Relaxed structures from a DFT study of N on O's site next to a vacancy of In in In2O3 (Ia-3)

They can include metastable forms and reference structures, such as a clean host or a free molecule. Learned potentials proposed many of the starting structures, and made any amorphous part.

A periodic cell (In63NO95, net moment 2 μB), relaxed in HSE06:
159
Lattice="0 -10.157 -10.157 0 -10.157 10.157 -10.157 0 10.157" pbc="T T T"
In -2.195 -10.158 -7.603
In -0.004 -7.644 -7.249
O -0.961 -11.581 -6.463
O -1.419 -8.787 -6.077
In -0.004 -5.074 -5.069
In -0.017 -15.177 -5.041
In -2.472 -12.355 -5.003
O -1.56 -14.021 -4.122
O -3.702 -8.776 -4.127
O -1.479 -10.933 -3.804
O -4.155 -11.575 -3.716
O -0.979 -6.497 -3.747
In -2.237 -15.268 -2.642
In -2.89 -10.134 -2.567
In -2.195 -5.077 -2.545
In -5.072 -12.68 -2.196
In -0.019 -7.641 -2.213
O -3.567 -14.207 -1.377
O -6.436 -11.129 -1.41
O -1.346 -9.189 -1.382
O -0.366 -13.105 -1.25
O -4.109 -8.728 -1.348
O -0.964 -3.667 -1.346
O -1.408 -16.419 -0.994
O -3.68 -11.469 -0.95
O -1.416 -6.431 -0.982
In -0.002 -20.298 -0.005
In -7.611 -12.352 0
In -5.1 -10.137 0.003
In -2.557 -7.949 0.002
In -5.059 -5.093 0.005
In -2.544 -2.882 0
In -2.65 -12.944 0.115
In -0.054 -10.107 0.068
O -1.433 -1.327 0.935
O -3.641 -16.568 0.953
O -1.446 -11.474 1.028
O -6.504 -8.819 0.983
O -3.651 -6.417 0.982
O -0.977 -18.87 1.319
O -1.352 -14.235 1.302
O -6.044 -11.583 1.347
O -4.109 -3.652 1.348
O -4.138 -13.824 1.375
O -8.813 -11.125 1.404
O -3.741 -9.179 1.429
O -0.991 -8.709 1.374
O -6.414 -6.056 1.429
O -1.342 -4.109 1.404
In 0.001 -12.696 2.212
In -5.077 -7.618 2.208
In 0 -2.539 2.176
In -2.884 -15.234 2.54
In -7.284 -10.177 2.559
In -2.218 -10.128 2.586
In -2.872 -5.058 2.558
In -5.12 -12.707 2.923
In -5.04 -2.527 2.917
O -1.331 -16.166 3.627
O -4.1 -16.649 3.715
O -6.429 -14.275 3.675
O -9.198 -13.812 3.694
O -0.969 -11.584 3.746
O -3.736 -11.134 3.67
O -8.814 -9.189 3.662
O -6.05 -8.739 3.738
O -4.108 -6.496 3.738
O -1.344 -6.049 3.661
O -6.422 -4.101 3.671
O -3.73 -0.962 3.673
O -3.644 -13.888 4.101
O -6.496 -11.518 4.111
O -1.414 -8.821 4.118
O -8.744 -6.416 4.121
O -3.662 -3.718 4.112
In -2.542 -17.432 5.064
In -5.082 -15.23 5.079
In -2.545 -12.351 5.093
In -10.142 -10.218 5.116
In -5.084 -10.168 5.075
In -7.619 -7.958 5.067
In -2.541 -7.282 5.063
In -5.075 -5.069 5.074
In -7.613 -2.884 5.093
In -5.075 -0.004 5.078
In -7.686 -13.041 5.153
O -6.456 -16.615 6.031
O -8.596 -11.372 6.025
O -3.649 -8.82 6.039
O -6.51 -6.417 6.038
O -1.415 -13.881 6.054
O -8.679 -14.463 6.353
O -6.002 -13.816 6.441
O -4.111 -11.567 6.437
O -9.169 -8.678 6.415
O -0.993 -6.562 6.414
O -6.045 -3.669 6.438
O -6.436 -19.359 6.49
O -3.721 -16.189 6.489
O -1.347 -11.119 6.517
O -6.378 -9.163 6.5
O -3.786 -6.077 6.5
O -8.81 -4.114 6.517
In -5.079 -17.774 7.255
In 0 -12.695 7.281
In -5.082 -7.621 7.263
In -7.93 -10.135 7.52
In -7.266 -15.252 7.593
In -2.889 -10.14 7.614
In -7.268 -5.096 7.613
In -10.137 -17.75 7.943
In -5.086 -12.709 7.964
O -3.722 -14.263 8.747
O -1.357 -9.113 8.729
O -8.8 -6.117 8.728
O -6.05 -16.661 8.809
O -8.814 -16.196 8.779
O -6.574 -11.175 8.775
O -4.12 -8.735 8.816
O -6.038 -6.501 8.815
O -9.193 -1.409 8.811
N -9.703 -12.188 8.931
O -8.74 -18.958 9.175
O -6.48 -13.919 9.209
O -3.712 -11.495 9.184
O -8.745 -8.964 9.164
O -6.438 -3.739 9.183
In -7.594 -17.445 10.158
In -10.096 -15.309 10.244
In -5.094 -10.15 10.158
In -2.535 -7.938 10.151
In -7.625 -7.301 10.15
In -10.154 -5.092 10.151
In -5.067 -5.091 10.157
In -7.538 -12.436 10.251
O -6.516 -8.825 11.114
O -8.721 -3.75 11.092
O -8.722 -13.93 11.183
O -9.157 -16.699 11.538
O -6.03 -11.576 11.524
O -8.809 -11.154 11.502
O -9.181 -6.521 11.475
O -3.741 -9.175 11.571
O -6.418 -6.062 11.571
In -5.08 -7.619 12.354
In -7.937 -15.266 12.746
In -7.275 -10.162 12.702
In -7.963 -5.079 12.711
In -10.152 -7.596 13.06
O -8.824 -9.219 13.795
O -9.191 -13.811 13.901
O -6.057 -8.743 13.875
O -8.741 -6.447 14.237
O -6.511 -11.505 14.261
In -10.154 -10.16 15.244
In -7.616 -7.958 15.222
O -8.742 -11.51 16.21
O -9.179 -8.737 16.57
In -7.963 -10.157 17.768

A periodic cell (In63NO95, charge +1, net moment 1 μB), relaxed in HSE06:
159
Lattice="0 -10.157 -10.157 0 -10.157 10.157 -10.157 0 10.157" pbc="T T T"
In -2.214 -10.137 -7.603
In -0.006 -7.587 -7.285
O -0.984 -11.574 -6.307
O -1.381 -8.843 -6.018
In -2.546 -12.509 -5.166
In -0.004 -15.194 -5.056
In -5.034 -10.158 -5.1
O -1.56 -13.99 -4.178
O -3.614 -8.843 -4.089
O -3.831 -11.587 -3.7
O -0.964 -6.48 -3.743
In -2.2 -15.207 -2.614
In -2.196 -5.074 -2.545
In -2.984 -10.112 -2.433
In -5.035 -12.705 -2.187
In -0.001 -7.624 -2.232
N -0.397 -12.366 -1.916
O -1.346 -9.26 -1.514
O -3.64 -14.231 -1.388
O -6.408 -11.139 -1.441
O -0.799 -13.489 -1.269
O -4.139 -8.705 -1.31
O -0.967 -3.665 -1.341
O -1.417 -16.445 -0.991
O -1.413 -6.462 -0.99
O -3.702 -11.483 -0.92
In -5.071 -15.244 0.004
In -7.62 -12.364 -0.011
In -5.121 -10.15 0.033
In -0.037 -10.128 0.039
In -2.555 -7.945 0.012
In -2.549 -2.881 0
In -2.593 -12.998 0.085
O -3.647 -16.572 0.966
O -1.444 -11.474 1.01
O -6.511 -8.814 0.979
O -3.667 -6.421 0.961
O -1.43 -1.338 1.017
O -6.062 -11.598 1.342
O -0.994 -8.712 1.323
O -4.118 -3.661 1.319
O -0.99 -18.873 1.35
O -1.346 -14.256 1.386
O -4.13 -13.823 1.368
O -8.827 -11.133 1.433
O -3.744 -9.182 1.426
O -6.421 -6.052 1.421
O -1.35 -4.111 1.404
In -0.006 -12.687 2.21
In -5.087 -7.617 2.201
In -0.001 -2.552 2.179
In -2.882 -15.237 2.548
In -7.251 -10.18 2.537
In -2.88 -5.106 2.515
In -2.219 -10.143 2.572
In -5.11 -12.715 2.92
In -5.102 -2.56 2.856
O -8.769 -9.12 3.568
O -1.345 -6.051 3.648
O -4.089 -16.673 3.733
O -1.337 -16.203 3.653
O -6.432 -14.276 3.666
O -9.211 -13.803 3.684
O -0.974 -11.574 3.747
O -3.747 -11.136 3.669
O -6.041 -8.741 3.741
O -4.11 -6.515 3.731
O -6.442 -4.107 3.671
O -3.724 -1.008 3.66
O -3.718 -3.776 4.03
O -3.645 -13.899 4.113
O -6.508 -11.515 4.115
O -1.412 -8.813 4.099
O -8.739 -6.405 4.116
In -9.981 -10.154 4.932
In -2.52 -17.43 5.083
In -5.082 -15.237 5.075
In -7.684 -13.048 5.132
In -2.545 -12.347 5.092
In -5.088 -10.164 5.088
In -7.59 -7.929 5.061
In -2.535 -7.271 5.073
In -5.086 -5.094 5.067
In -7.612 -2.871 5.09
O -6.455 -16.626 6.023
O -8.683 -11.376 5.978
O -3.654 -8.812 6.048
O -1.41 -13.879 6.056
O -6.508 -6.394 6.051
O -8.684 -14.446 6.339
O -6.003 -13.816 6.427
O -4.109 -11.561 6.441
O -9.209 -8.711 6.364
O -0.982 -6.527 6.418
O -5.994 -3.612 6.417
O -6.376 -19.387 6.484
O -3.719 -16.224 6.495
O -1.341 -11.113 6.518
O -6.42 -9.156 6.502
O -3.762 -6.053 6.499
O -8.789 -4.095 6.514
In -5.084 -17.766 7.257
In -5.073 -7.613 7.27
In -7.985 -10.172 7.531
In -7.275 -15.246 7.583
In -2.884 -10.139 7.621
In -7.259 -5.071 7.623
In -10.141 -17.746 7.949
In -5.087 -12.706 7.959
O -3.725 -14.265 8.732
O -6.558 -11.158 8.749
O -8.804 -6.091 8.715
O -6.058 -16.658 8.798
O -8.813 -16.198 8.757
O -1.347 -9.131 8.75
O -4.115 -8.734 8.819
O -6.042 -6.497 8.812
O -9.188 -1.406 8.824
O -9.485 -11.804 8.867
O -8.768 -8.903 9.138
O -8.734 -18.964 9.183
O -6.495 -13.906 9.188
O -3.697 -11.495 9.193
O -6.458 -3.738 9.177
In -5.08 -15.243 10.14
In -5.103 -10.148 10.147
In -2.536 -7.925 10.145
In -7.627 -7.295 10.138
In -10.153 -5.095 10.144
In -10.153 -20.294 10.17
In -7.612 -17.427 10.154
In -10.11 -15.232 10.179
In -7.595 -12.412 10.192
O -6.519 -8.821 11.11
O -8.73 -3.751 11.092
O -8.727 -13.9 11.168
O -9.177 -16.654 11.506
O -6.055 -11.576 11.5
O -8.809 -11.137 11.521
O -9.187 -6.521 11.467
O -3.747 -9.18 11.578
O -6.422 -6.062 11.568
In -5.083 -7.613 12.347
In -7.955 -15.244 12.717
In -7.274 -10.161 12.692
In -7.963 -5.083 12.698
In -10.154 -7.603 13.041
O -8.813 -9.211 13.798
O -9.192 -13.799 13.903
O -6.033 -8.754 13.877
O -8.737 -6.445 14.224
O -6.469 -11.503 14.275
In -10.149 -15.216 15.244
In -10.153 -10.151 15.242
In -7.609 -7.963 15.211
O -8.736 -11.497 16.212
O -9.155 -8.729 16.575
In -10.155 -12.686 17.44
In -7.951 -10.153 17.768

A periodic cell (In63NO95, charge +3, net moment 1 μB), relaxed in HSE06:
159
Lattice="0 -10.157 -10.157 0 -10.157 10.157 -10.157 0 10.157" pbc="T T T"
In -2.211 -10.134 -7.6
In -0.009 -7.602 -7.265
O -0.97 -11.578 -6.293
O -1.38 -8.842 -6.007
In -2.539 -12.499 -5.156
In -5.037 -10.146 -5.099
O -1.498 -13.958 -4.136
O -3.621 -8.832 -4.09
O -3.814 -11.585 -3.69
O -0.977 -6.485 -3.75
In -2.229 -15.253 -2.635
In -2.2 -5.073 -2.545
In -2.988 -10.096 -2.436
In -5.036 -12.699 -2.194
In -0.002 -7.623 -2.244
N -0.353 -12.424 -1.831
O -0.581 -13.585 -1.466
O -1.318 -9.295 -1.522
O -3.582 -14.207 -1.373
O -6.407 -11.137 -1.445
O -4.129 -8.701 -1.31
O -0.971 -3.672 -1.334
O -1.397 -16.449 -1.008
O -1.413 -6.474 -0.994
O -3.707 -11.476 -0.917
In -7.617 -12.368 -0.009
In -5.127 -10.145 0.027
In -2.565 -7.94 0.009
In -5.05 -5.091 0.01
In 0 -5.098 -0.005
In -2.543 -2.873 0.001
In -0.023 -10.053 0.077
In -2.693 -12.968 0.159
O -1.411 -11.482 0.95
O -3.64 -16.568 0.961
O -6.504 -8.816 0.979
O -3.66 -6.422 0.972
O -1.43 -1.333 1.024
O -1.363 -14.239 1.311
O -6.058 -11.598 1.343
O -1.01 -8.698 1.333
O -4.111 -3.648 1.33
O -0.988 -18.87 1.352
O -4.162 -13.84 1.397
O -8.826 -11.135 1.435
O -3.74 -9.188 1.421
O -6.417 -6.051 1.426
O -1.341 -4.107 1.419
In -5.082 -7.617 2.204
In 0.001 -2.544 2.183
In -7.254 -10.164 2.521
In -2.896 -5.095 2.508
In -2.892 -15.246 2.552
In -2.221 -10.146 2.566
In -5.115 -12.701 2.927
In -5.082 -2.551 2.885
O -1.338 -16.191 3.637
O -8.764 -9.131 3.584
O -1.376 -6.084 3.607
O -4.103 -16.666 3.741
O -6.456 -14.253 3.69
O -9.209 -13.795 3.737
O -0.979 -11.578 3.715
O -3.742 -11.143 3.662
O -6.037 -8.736 3.737
O -4.116 -6.511 3.735
O -6.434 -4.094 3.673
O -3.716 -1.001 3.674
O -3.666 -13.899 4.12
O -6.508 -11.478 4.11
O -1.412 -8.824 4.096
O -8.745 -6.405 4.12
O -3.694 -3.781 4.056
In -9.977 -10.156 4.946
In -7.58 -7.917 5.049
In -0.117 -5.064 4.991
In -2.527 -17.423 5.079
In -5.097 -15.232 5.079
In -7.66 -12.974 5.075
In -2.543 -12.356 5.091
In -0.001 -10.162 5.081
In -5.065 -10.149 5.075
In -2.56 -7.303 5.056
In -5.097 -5.094 5.066
In -7.613 -2.865 5.094
O -8.721 -11.43 6.046
O -6.51 -16.583 6.057
O -1.412 -13.883 6.056
O -3.651 -8.822 6.055
O -6.509 -6.395 6.058
O -8.742 -14.493 6.371
O -6.122 -13.812 6.441
O -4.127 -11.58 6.43
O -9.19 -8.723 6.365
O -0.991 -6.525 6.388
O -5.991 -3.612 6.419
O -6.379 -19.365 6.487
O -3.746 -16.211 6.494
O -1.35 -11.122 6.506
O -6.399 -9.153 6.487
O -3.773 -6.063 6.491
O -8.789 -4.093 6.513
In -5.081 -17.77 7.255
In 0.001 -12.69 7.288
In -5.074 -7.614 7.277
In -7.933 -10.133 7.516
In -2.881 -10.149 7.623
In -7.264 -5.069 7.624
In -7.196 -15.28 7.683
In -10.14 -17.753 7.932
In -5.09 -12.699 7.955
O -3.735 -14.26 8.726
O -1.347 -9.13 8.746
O -8.805 -6.099 8.724
O -6.023 -16.685 8.832
O -8.796 -16.183 8.752
O -9.458 -11.927 8.78
O -6.581 -11.179 8.763
O -4.114 -8.734 8.82
O -6.042 -6.497 8.815
O -9.187 -1.409 8.828
O -8.76 -8.919 9.132
O -8.737 -18.956 9.176
O -6.469 -13.916 9.213
O -3.705 -11.493 9.191
O -6.44 -3.74 9.18
In -2.534 -7.934 10.147
In -7.621 -7.29 10.143
In -10.153 -20.293 10.169
In -7.601 -17.447 10.165
In -10.103 -15.318 10.239
In -5.093 -10.138 10.152
In -5.073 -5.102 10.158
In -7.516 -12.436 10.266
O -6.52 -8.822 11.111
O -8.727 -3.754 11.118
O -8.733 -13.914 11.159
O -9.155 -16.688 11.526
O -6.031 -11.562 11.527
O -8.804 -11.14 11.468
O -9.181 -6.527 11.481
O -3.747 -9.175 11.586
O -6.417 -6.06 11.58
In -10.155 -12.693 12.353
In -5.081 -7.614 12.351
In -7.941 -15.25 12.734
In -7.267 -10.148 12.698
In -7.959 -5.085 12.695
In -10.149 -7.616 13.042
O -8.818 -9.205 13.785
O -9.189 -13.799 13.892
O -6.045 -8.734 13.889
O -6.47 -11.491 14.281
O -8.757 -6.412 14.259
In -10.15 -15.211 15.244
In -7.621 -7.961 15.222
O -8.742 -11.494 16.21
O -9.162 -8.732 16.566
In -7.954 -10.156 17.768

A periodic cell (In63NO95, charge +4), relaxed in HSE06:
159
Lattice="0 -10.157 -10.157 0 -10.157 10.157 -10.157 0 10.157" pbc="T T T"
In -2.152 -10.138 -7.589
O -0.938 -11.572 -6.396
O -1.404 -8.784 -6.051
In -2.577 -12.338 -5.102
In -0.031 -10.135 -5.079
O -1.479 -13.932 -4.169
O -3.635 -8.811 -4.095
O -0.973 -6.504 -3.752
O -4.104 -11.573 -3.734
O -1.332 -11.137 -3.639
In -0.104 -12.794 -3.024
In -2.241 -15.239 -2.577
In -2.893 -10.155 -2.528
In -2.163 -5.106 -2.548
In -0.025 -17.815 -2.234
In -5.09 -12.685 -2.199
In -0.041 -7.622 -2.193
O -3.703 -14.234 -1.413
O -0.925 -13.756 -1.369
O -6.431 -11.126 -1.401
O -1.3 -9.238 -1.376
O -4.122 -8.695 -1.328
O -1.004 -3.674 -1.34
O -1.474 -16.586 -1.027
O -3.676 -11.471 -0.976
O -1.43 -6.441 -0.97
In -0.13 -15.313 -0.077
In -5.058 -15.213 0.004
In -2.544 -12.982 -0.014
In -7.623 -12.365 0.003
In -5.106 -10.155 0.009
In -10.139 -10.149 0.002
In -2.545 -7.987 0.004
In -2.526 -2.882 0.041
In -4.951 -5.202 0.064
In -0.004 -10.057 0.197
O -3.625 -16.539 0.971
O -1.467 -11.445 0.983
O -6.519 -8.781 0.991
O -3.609 -6.471 1.029
O -1.445 -1.313 0.975
O -0.9 -18.838 1.333
O -4.115 -3.698 1.318
O -1.2 -14.2 1.368
O -4.04 -13.79 1.362
O -6.063 -11.579 1.375
O -8.823 -11.134 1.421
O -3.763 -9.202 1.424
O -1.021 -8.676 1.399
O -6.402 -6.034 1.41
O -1.34 -4.102 1.435
In -5.061 -7.656 2.232
In -0.059 -12.584 2.255
In -2.857 -15.211 2.532
In -7.294 -10.171 2.546
In -2.248 -10.118 2.588
In -2.867 -5.078 2.575
In -7.854 -5.193 2.692
In -5.08 -12.694 2.896
In -10.156 -7.589 2.883
In -5.068 -2.523 2.862
O -1.325 -16.169 3.633
O -1.343 -6.075 3.649
O -4.079 -16.644 3.736
O -6.415 -14.255 3.724
O -9.177 -13.801 3.746
O -3.764 -11.127 3.668
O -8.811 -9.188 3.681
O -6.392 -4.119 3.688
O -3.703 -0.954 3.661
O -1.011 -11.556 3.777
O -6.061 -8.748 3.76
O -4.112 -6.509 3.752
O -3.657 -13.886 4.125
O -1.423 -8.82 4.137
O -8.75 -6.45 4.128
O -3.668 -3.73 4.086
O -6.54 -11.496 4.171
In -0.019 -5.115 5.021
In -2.542 -17.425 5.073
In -5.058 -15.256 5.064
In -0.011 -15.217 5.062
In -7.629 -13.04 5.093
In -2.522 -12.351 5.073
In -5.072 -10.148 5.068
In -7.599 -7.961 5.074
In -2.547 -7.29 5.083
In -5.061 -5.079 5.102
In -7.59 -2.867 5.084
O -6.476 -16.634 5.993
O -1.413 -13.891 6.048
O -3.675 -8.817 6.077
O -6.496 -6.457 6.059
O -8.763 -11.523 6.267
O -8.84 -14.289 6.447
O -4.087 -11.572 6.384
O -9.209 -8.691 6.394
O -0.975 -6.498 6.414
O -8.812 -4.119 6.447
O -6.048 -3.676 6.437
O -6.406 -19.344 6.502
O -3.74 -16.186 6.512
O -1.349 -11.129 6.524
O -3.749 -6.069 6.506
O -6.108 -13.878 6.593
O -6.384 -9.239 6.574
In -5.06 -17.78 7.262
In -5.065 -7.617 7.314
In -7.377 -15.416 7.449
In -8.006 -10.019 7.527
In -2.868 -10.134 7.621
In -7.277 -5.091 7.615
In -4.821 -12.814 7.817
O -6.72 -11.658 8.607
O -8.852 -16.183 8.734
O -8.811 -6.129 8.729
O -6.079 -16.497 8.801
O -3.774 -14.33 8.769
O -1.354 -9.178 8.759
O -6.036 -6.491 8.823
O -9.188 -1.414 8.815
O -4.13 -8.8 8.859
N -7.516 -12.521 9.117
O -8.736 -18.93 9.18
O -8.705 -12.262 9.156
O -3.742 -11.546 9.155
O -8.717 -8.991 9.185
O -6.494 -3.741 9.189
O -7.061 -13.594 9.491
In -7.625 -17.406 10.159
In -2.53 -7.948 10.179
In -7.584 -7.273 10.162
In -10.155 -5.102 10.174
In -4.939 -10.149 10.333
O -6.472 -8.801 11.086
O -8.741 -3.753 11.131
O -9.149 -16.436 11.496
O -5.909 -11.479 11.539
O -9.163 -6.533 11.486
O -8.914 -11.163 11.623
O -3.654 -9.106 11.645
O -6.396 -6.021 11.593
In -5.081 -7.586 12.372
In -10.149 -2.537 12.354
In -7.275 -10.233 12.625
In -7.947 -5.078 12.7
In -10.133 -7.62 13.065
O -9.124 -13.837 13.709
O -8.808 -9.217 13.786
O -6.04 -8.763 13.858
O -6.49 -11.517 14.264
O -8.713 -6.428 14.26
In -5.072 -10.156 15.218
In -7.599 -8.028 15.177
In -10.149 -10.152 15.251
O -8.744 -11.514 16.205
O -9.166 -8.741 16.57
In -10.156 -12.692 17.441
In -7.95 -10.161 17.772

A periodic cell (In63NO95, charge +1, net moment 1 μB), relaxed in HSE06:
159
Lattice="0 -10.157 -10.157 0 -10.157 10.157 -10.157 0 10.157" pbc="T T T"
In -2.214 -10.139 -7.601
In -0.009 -7.603 -7.27
O -0.981 -11.573 -6.304
O -1.386 -8.836 -6.015
In -2.54 -12.5 -5.153
In -5.041 -10.156 -5.098
In -0.01 -15.186 -5.04
O -1.552 -13.971 -4.132
O -3.625 -8.832 -4.094
O -0.969 -6.478 -3.754
O -3.84 -11.583 -3.694
In -2.233 -15.246 -2.624
In -2.196 -5.072 -2.548
In -2.982 -10.093 -2.448
In -5.038 -12.696 -2.196
In -0.001 -7.617 -2.244
N -0.339 -12.436 -1.853
O -1.318 -9.289 -1.512
O -3.597 -14.205 -1.364
O -0.617 -13.569 -1.434
O -6.409 -11.14 -1.438
O -4.132 -8.698 -1.312
O -0.967 -3.669 -1.342
O -1.419 -16.445 -0.991
O -1.411 -6.471 -0.996
O -3.705 -11.469 -0.919
In -7.619 -12.367 -0.007
In -10.153 -10.142 0.013
In -5.131 -10.143 0.03
In -2.567 -7.935 0.008
In -5.068 -5.093 -0.015
In -2.547 -2.879 0.002
In -0.026 -10.043 0.086
In -2.697 -12.964 0.162
O -3.646 -16.567 0.963
O -1.416 -11.473 0.954
O -6.51 -8.816 0.984
O -3.663 -6.418 0.97
O -1.432 -1.337 1.017
O -0.99 -18.872 1.348
O -1.366 -14.234 1.314
O -1.014 -8.686 1.344
O -4.117 -3.658 1.324
O -4.17 -13.835 1.398
O -6.06 -11.598 1.351
O -8.827 -11.135 1.433
O -3.744 -9.185 1.423
O -6.417 -6.053 1.421
O -1.346 -4.112 1.406
In -0.001 -12.691 2.192
In -5.086 -7.616 2.205
In -0.002 -2.551 2.187
In -7.259 -10.182 2.541
In -2.876 -5.099 2.52
In -2.892 -15.243 2.551
In -2.225 -10.137 2.573
In -5.137 -12.713 2.946
In -5.083 -2.556 2.873
O -1.333 -16.188 3.632
O -8.772 -9.13 3.586
O -4.094 -16.67 3.735
O -6.444 -14.274 3.685
O -9.213 -13.801 3.702
O -0.98 -11.573 3.714
O -3.749 -11.141 3.66
O -6.04 -8.742 3.738
O -4.109 -6.514 3.733
O -1.346 -6.042 3.664
O -6.438 -4.101 3.669
O -3.724 -1.004 3.666
O -3.705 -3.778 4.046
O -3.648 -13.898 4.113
O -6.525 -11.507 4.137
O -1.413 -8.816 4.099
O -8.742 -6.401 4.116
In -9.994 -10.151 4.959
In -7.584 -7.917 5.049
In -2.526 -17.424 5.079
In -5.087 -15.235 5.081
In -2.544 -12.351 5.087
In -5.076 -10.16 5.08
In -2.539 -7.279 5.066
In -5.092 -5.092 5.062
In -7.613 -2.868 5.088
In -7.697 -13.04 5.153
O -6.466 -16.619 6.028
O -8.709 -11.379 6.034
O -3.647 -8.813 6.047
O -1.409 -13.877 6.051
O -6.509 -6.392 6.051
O -8.707 -14.424 6.377
O -6.015 -13.815 6.435
O -4.107 -11.563 6.435
O -9.185 -8.691 6.366
O -0.992 -6.534 6.42
O -5.995 -3.614 6.416
O -6.382 -19.384 6.486
O -3.723 -16.217 6.495
O -1.342 -11.116 6.503
O -6.393 -9.146 6.492
O -3.778 -6.057 6.497
O -8.79 -4.095 6.509
In -5.088 -17.762 7.253
In -5.07 -7.612 7.272
In -7.934 -10.127 7.515
In -7.28 -15.252 7.588
In -2.879 -10.142 7.616
In -7.263 -5.07 7.619
In -10.14 -17.758 7.942
In -5.08 -12.709 7.954
O -3.722 -14.264 8.734
O -1.346 -9.133 8.747
O -8.802 -6.096 8.718
O -6.056 -16.661 8.8
O -8.817 -16.21 8.768
O -9.449 -11.944 8.772
O -6.574 -11.171 8.76
O -4.112 -8.732 8.818
O -6.041 -6.498 8.813
O -9.187 -1.412 8.823
O -8.759 -8.917 9.137
O -8.732 -18.971 9.178
O -6.482 -13.919 9.193
O -3.702 -11.493 9.189
O -6.445 -3.739 9.175
In -7.598 -17.442 10.147
In -5.096 -10.141 10.144
In -2.537 -7.932 10.149
In -7.623 -7.287 10.146
In -10.153 -5.095 10.147
In -10.106 -15.316 10.232
In -7.518 -12.446 10.247
In -5.08 -5.098 10.161
O -6.521 -8.823 11.107
O -8.727 -3.755 11.1
O -8.736 -13.916 11.159
O -9.156 -16.688 11.527
O -6.036 -11.567 11.519
O -8.805 -11.145 11.457
O -9.188 -6.525 11.473
O -3.749 -9.177 11.58
O -6.424 -6.063 11.576
In -5.083 -7.614 12.352
In -7.944 -15.252 12.726
In -7.271 -10.154 12.692
In -7.967 -5.08 12.708
In -10.156 -7.587 13.059
O -8.822 -9.217 13.778
O -9.192 -13.795 13.889
O -6.041 -8.749 13.879
O -8.741 -6.44 14.24
O -6.477 -11.499 14.271
In -10.151 -15.21 15.239
In -10.153 -10.156 15.234
In -7.611 -7.964 15.213
O -8.74 -11.497 16.207
O -9.159 -8.732 16.564
In -10.155 -12.688 17.441
In -7.953 -10.158 17.766
